Crystal	Symmetry	Functional	Remark	Result
C₁₀H₁₅N₅O₄	P2₁	r2SCAN+rVV10	-	E_hull 190 meV per atom; cohesive energy of the solid 4.66 eV/atom; ρ 1.60 g/cm³
CrZrO4	P2/c	r2SCAN+U	-	electron effective mass m_e* at 21° to [101̄] 1.4 m_0; electron effective mass m_e* at 18° to [101] 5.3 m_0
TlCdInBr₄	P2₁/m	r2SCAN+rVV10	-	principal component of the electric field gradient at the thallium site 6.29 ×10²¹ V/m²; (V_xx − V_yy)/V_zz at the Tl site 0.90; principal component of the electric field gradient at the cadmium site 4.17 ×10²¹ V/m²; (V_xx − V_yy)/V_zz at the Cd site 0.10; principal component of the electric field gradient at the indium site -1.93 ×10²¹ V/m²; (V_xx − V_yy)/V_zz at the In site 0.84
TiSnAs	P4/nmm	r²SCAN	-	average Bader volume of Ti 10.7 Å^3; average Bader volume of Sn 26.8 Å^3; average Bader volume of As 25.4 Å^3
Nb₂W₄Mo₃	P3̄m1	r²SCAN	-	formation energy per atom -0.05 eV/atom
Sr2Zn3In6	P-62m	r²SCAN	-	L* value 84; colour parameter a* -1; colour coordinate b* -3; chroma C* 3
C₁₅H₉N₃O₂	P1̄	r2SCAN+rVV10	-	E_hull 196 meV per atom; cohesive energy of the solid 5.54 eV/atom; ρ 1.59 g/cm³
ZrCrAl4	Pmma	r²SCAN	-	Zr 4d orbital occupancy per atom 3.1; centroid of the occupied Zr 4d PDOS (E_F = 0) -2.08 eV; Cr 3d orbital occupancy per atom 5.4; centroid of the occupied Cr 3d PDOS (E_F = 0) -1.89 eV; Al 3p orbital occupancy per atom 2.2; centroid of the occupied Al 3p PDOS (E_F = 0) -3.64 eV
ErNi4As2	P42/mnm	r²SCAN	metallic, and in good metals electrons carry most of the heat	electronic thermal conductivity κ_e at room temperature estimated using the Wiedemann-Franz law 19 W/mK; bulk-to-shear modulus ratio 2.36; speed of longitudinal sound waves 5.18 km/s; speed of sound (transverse waves) 2.70 km/s; average sound velocity 3.02 km/s; T_Debye 376 K; amorphous limit of the lattice thermal conductivity 1.0 W/mK
Ba₄SnTe₅	I4	r2SCAN+rVV10	-	bulk-to-shear modulus ratio 1.84; speed of longitudinal sound waves 3.23 km/s; speed of sound (transverse waves) 1.81 km/s; average sound velocity 2.02 km/s; T_Debye 174 K; amorphous limit of the lattice thermal conductivity 0.32 W/mK
BaZr3N4	P63/mmc	r²SCAN	-	optical reflectivity R at 450 nm 18 %; optical reflectivity R at 550 nm 10 %; optical reflectivity R at 633 nm 61 %; optical reflectivity R at 650 nm 66 %
TiGeO₄	I4̄m2	r²SCAN	-	m*_DOS (electrons) 3.3 m_0; CB effective density of states at room temperature 1.5e+20 per cm³; ΔE to next CB 1.54 eV; effective hole mass 3.0 m_0; hole DOS mass m_dh 3.8 m_0; N_v at room temperature 1.8e+20 per cm³
Y2Fe3Ni	R-3m	r²SCAN	-	unscreened plasma frequency 3.48 eV; root-mean-square Fermi velocity 3.25 ×10⁵ m/s; interconnect figure of merit ρλ 15.4 ×10⁻¹⁶ Ω m²; ħω_p,min 3.34 eV; largest principal plasma frequency 3.54 eV; product of resistivity and electron mean free path along the most favourable axis 14.4 ×10⁻¹⁶ Ω m²
Y₃Ni₂Si₄	C2/m	r²SCAN	-	L* value 73; colour parameter a* 2; colour coordinate b* 2; chroma C* 3
ordered SrSe₀.₇₅S₀.₂₅	P4/mmm	r2SCAN+rVV10	-	m*_DOS (electrons) 0.91 m_0; CB effective density of states at room temperature 2.2e+19 per cm³; ΔE to next CB 0.00 eV; effective hole mass 0.83 m_0; hole DOS mass m_dh 1.5 m_0; N_v at room temperature 4.7e+19 per cm³
Hf₂PtZn	Amm2	r²SCAN	-	Hf 5d orbital occupancy per atom 3.2; centroid of the occupied Hf 5d PDOS (E_F = 0) -2.39 eV; Pt 5d orbital occupancy per atom 8.8; centroid of the occupied Pt 5d PDOS (E_F = 0) -4.31 eV; Zn 3d orbital occupancy per atom 9.9; centroid of the occupied Zn 3d PDOS (E_F = 0) -7.50 eV
UNpNiOs	F4̄3m	r²SCAN	-	interband ε_2 at 3 eV 31; interband ε_2 at 5 eV 14
Cu₂ZrTeSe₂	C2/m	r²SCAN	-	Te 5p orbital occupancy per atom 4.5; mean energy of the filled tellurium 5p states measured from the valence band edge -2.88 eV; Se 4p orbital occupancy per atom 4.7; mean energy of the filled selenium 4p states measured from the valence band edge -3.82 eV
Na₃Ca₃OsO₈	R3̄m	r²SCAN	-	calculated direct band gap 0.17 eV; calculated E_g (with SOC) 0.00 eV
Mg3RuPd2Sn3	P-62m	r²SCAN	-	average Bader volume of Mg 6.2 Å^3; average Bader volume of Ru 22.5 Å^3; average Bader volume of Pd 27.0 Å^3; average Bader volume of Sn 24.0 Å^3
Ba₂Pd₄AgGe₃	P4̄m2	r²SCAN	-	mean atomic volume 21.4 Å³ per atom
Y5ZnSi2	I4/mcm	r²SCAN	-	real dielectric function ε_1(633 nm) -1.8; Im(ε) at 633 nm 11
francisite-type BiCu₃O₂(SeO₃)₂I	-	r2SCAN+rVV10	-	E_hull 0.0 meV per atom; cohesive energy of the solid 3.89 eV/atom; ρ 5.98 g/cm³; heat of formation with spin-orbit effects included -0.879 eV/atom
BaCa4Se5	C2/m	r2SCAN+rVV10 shifted to the HSE06 gap	-	static refractive index n(0) 2.25; optical dielectric constant 5.04; 589 nm refractive index 2.36; double refraction at long wavelengths 0.006; double refraction for 589 nm light 0.008; constringence 14